Calculated properties

[rev-vdW-DF2] (001) facet of monoclinic ZrO2 hydroxylated to 7.5 bridging OH sites per nm², band of the symmetric Zr-O stretch of OH bonded to Hf and two Zr (one mode per cell) at the reacting site after the step O-H* + HfCl4 → O-HfCl3* + HCl, computational cell 1.1 nm² in area (remark: not checked against measurements; the product may have lower forms; less sure, as it couples to atoms that were held): infrared intensity per cell for polarization perpendicular to the surface = 11 km/mol
[PBEsol ΔSCF on r2SCAN+rVV10 geometries] β-Si3N4(0001) slab terminated by 6.0 NH2 and 6.0 NH per square nanometer of surface, N atom (in Cl5H5HfN3Si2; bonded to 2 H, Si and Hf; donating an H bond to Cl) of the adsorbed product of the step Hf-N-H* + Si2Cl6 → Hf-N-Si(SiCl3)Cl2* + HCl (earlier: HfCl4 binds at N-H and loses Cl as HCl, then NH3 replaces the grafted group's Cl with NH2, releasing HCl (three times); SiCl3 = trichlorosilyl), adsorption density 0.67 nm⁻² (remark: its lab check passed, but had no case like this; the product may have lower forms): N 1s binding energy (referenced to the vacuum level of the adsorbate-free surface, calibrated to one measured line) = 402.06 eV, N 1s binding energy shift relative to the substrate peak = 1.51 eV
[DD-PBE0 on HSE06 geometries] 4H-SiC, interstitial Mo, 4H polytype, charge +2, spin 1, about Cs symmetry, nucleus: Si with 4 C at 1.88 to 1.89 Å, 3.66 Å from the atom with the most spin, mean of 2 alike (remark: the ground state is unsure; the isotropic part lacks core polarization): Si-29 contact hyperfine constant = -5.04 MHz, b(²⁹Si) (A∥ = a + 2b) = -0.76 MHz
[HSE06] monoclinic HfO2, Al substitutional on Hf paired with an Al substitutional on Hf, N↑ − N↓ equivalent to 1 μB at q = -1 and 0 μB at q = -2, higher-lying local minimum at q = -2 (remark: one charge is never the lowest (negative U); one vibration describes it poorly; from an extrapolated curve; such values missed their lab check): Huang–Rhys factor S for relaxation in charge state -1 from the geometry of charge state -2 = 28